formula	case	functional	remark	binding energy with an adjacent iridium vacancy, positive when binding is favorable [eV]
Ta substituting for Ir in amorphous Ir45Ta55	avg. over sites	RPBE on r²SCAN geometries	not checked against measurements; a learned potential made the glass; only 1 site gave a value; sites were chosen for an easy hop of the host's atom	-0.23